compound; space group; case; method; remark; result
monoclinic InHgBi2P2; Pm; -; PET-OMat-S (machine-learned potential); -; lowest optical phonon at the zone centre (negative if imaginary) 37.34 cm⁻¹
trigonal KInMo2O8; P-3m1; -; TASK; doubtful; mean electron effective mass 3.58 electron masses
trigonal CaCu2Se2; P-3m1; -; GAM; -; bulk modulus 45 GPa
trigonal Sn6STe5; P-3m1; -; r2SCAN meta-GGA; -; volume 31 Å³ per atom
hexagonal WRu3; P63/mmc; -; r2SCAN+SOC; -; formation energy 0.0 eV per atom
tetragonal YLaRu2Sn2; P4mm; -; HSE06 hybrid DFT; -; computed band gap 0.0 eV
tetragonal BaRu2SiP; I4mm; -; r2SCAN meta-GGA; -; resistivity times mean free path, ρλ (along c) 15.30 10⁻¹⁶ Ω m²
ilmenite cadmium metastannate; -; under biaxial strain of +2.4% in the (10-10) plane; DFT-LDA; -; "energy relative to the unstrained cell 9.538 meV/atom; mean in-plane stress, positive in tension 4.882 GPa"